compound & space group & system & theory & remark & result \\
\hline
trigonal nickel hafnium sulfide (NiHf$_3$S$_6$) & P31m, No. 157 & scandium substitutional on hafnium & a hydrogen-like model (on r²SCAN's band mass) & a hydrogen-like estimate & DD-RSH-CAM acceptor transition level of the defect relative to the valence band maximum 0.02 eV; min(E$_T$ − E$_V$, E$_C$ − E$_T$) for the deepest defect level in DD-RSH-CAM 0.02 eV \\
fergusonite thulium niobate & - & - & DFT (r2SCAN) & - & density ρ 7.60 g/cm3; energy above the convex hull of competing phases -102 meV/atom \\
TaCo4Ga3 & Pmmn & (001) surface & DFT (r2SCAN) & - & surface energy 1.4 J m⁻² \\
cubic indium thorium telluride (InTh$_4$Te$_3$) & Im$\bar{3}$m, No. 229 & (1 1 0) surface plane & DFT (r2SCAN) & - & r2SCAN energy change on adsorption of CH$_4$ without dissociation -0.18 eV \\
orthorhombic manganese arsenide (MnAs$_2$) & Pnnm, No. 58 & (1 0 1) surface plane & DFT (r2SCAN) & - & work function 5.0 eV \\
monoclinic Ti$_{12}$Ta$_6$B$_{36}$H & Cm, No. 8 & NSP calculation & DFT (r2SCAN) & - & mean atomic volume 9 A^3/atom \\
tetragonal strontium niobium oxide (Sr$_3$Nb$_2$O$_7$) & I4/mmm, No. 139 & - & r²SCAN+rVV10 & - & theoretical band gap 0.0 eV \\
rhombohedral cobalt aluminum oxide (CoAlO$_3$) & R$\bar{3}$, No. 148 & - & r²SCAN+U & - & mean atomic volume 9 A^3/atom \\